Calculated properties

orthorhombic K2InCl3 (Pmmn, No. 59); r2SCAN+rVV10; centroid of the occupied Cl 3p PDOS (E_VBM = 0) -2.71 eV
C11H9ClCuN9 (P21/m); HSE06 hybrid DFT; computed VBM–CBM gap 0.37 eV
cubic Y4IrGa12 (Im-3m, No. 229); r2SCAN meta-GGA; shear modulus μ 60.2 GPa; Young's modulus of elasticity 148 GPa; Poisson coefficient 0.23; crystal density 7.33 g/cm3; bulk modulus 91.0 GPa; A_U 0.00
rhombohedral Cs4ThNp3Se8 (R-3m, No. 166); r2SCAN+rVV10; unscreened plasma frequency 1.49 eV; root-mean-square Fermi velocity 2.89 ×10⁵ m/s; interconnect figure of merit ρλ 68.5 ×10⁻¹⁶ Ω m²; plasma frequency along the direction where it is lowest 1.17 eV; maximum Drude plasma frequency 1.62 eV; ρλ product along the best axis 59.4 ×10⁻¹⁶ Ω m²
hexagonal RbBrF2 (P63/mmc, No. 194); r2SCAN meta-GGA; electric field gradient (EFG) V_zz at rubidium nuclei 6.88 ×10²¹ V/m²; EFG asymmetry parameter η at the Rb site 0.00; magnitude of the Rb quadrupole coupling constant 22.2 MHz; highest Rb NQR frequency 11.1 MHz; electric field gradient (EFG) V_zz at bromine nuclei 148 ×10²¹ V/m²; EFG asymmetry parameter η at the Br site 0.00
BaPdCuSi (R3m); r2SCAN meta-GGA; electric field gradient (EFG) V_zz at silicon nuclei 2.48 ×10²¹ V/m²; EFG asymmetry parameter η at the Si site 0.00
orthorhombic CuInHfTe3 (Cmcm, No. 63); r2SCAN+rVV10; m*_h,a 0.14 mₑ; effective mass of holes in the c direction 0.47 mₑ; m*_h,b 1.2 mₑ
orthorhombic Nb8Pd (Fmmm, No. 69); r2SCAN meta-GGA; elastic modulus c11 244 GPa; elastic modulus c12 131 GPa; elastic modulus c13 168 GPa; elastic modulus c22 263 GPa; elastic modulus c23 148 GPa; elastic modulus c33 248 GPa
CuCrTaO6 (P42nm); HSE06 hybrid DFT; computed VBM–CBM gap 1.39 eV
Cr2NiPt5 (Pbam); r2SCAN meta-GGA; Cr spin moment magnitude (with SOC) 3.04 μ_B; Ni spin moment magnitude (with SOC) 0.94 μ_B; Pt spin moment magnitude (with SOC) 0.15 μ_B; total spin magnetic moment with spin-orbit coupling 4.74 μB per formula unit
C17H17NO (P21); r2SCAN+rVV10; mean C Bader volume 10.6 Å^3; mean H Bader volume 6.4 Å^3; mean O Bader volume 16.5 Å^3; mean N Bader volume 14.2 Å^3
trigonal Nb3Fe8Al (P3m1, No. 156); r2SCAN meta-GGA; (ρλ)_max (worst transport axis) 20.4 ×10⁻¹⁶ Ω m²; current spin polarization -18 %
triclinic CuSnF6 (P-1, No. 2); r2SCAN meta-GGA; effective mass of electrons along the crystallographic a axis 5.6 mₑ
hexagonal MgV6Ge6 (P6/mmm, No. 191); r2SCAN meta-GGA; formation energy per atom -0.28 eV per atom
monoclinic Ca4In5Sn2 (P2/m, No. 10); r2SCAN meta-GGA; N(E_F) 0.50 per eV per atom
triclinic CaMoO3 (P-1, No. 2); r2SCAN+U; hole mass 17° off the ab-plane normal 3.0 mₑ; hole mass along an axis tilted 17° from [110] 3.6 mₑ; hole mass along an axis tilted 2° from [1−10] 45 mₑ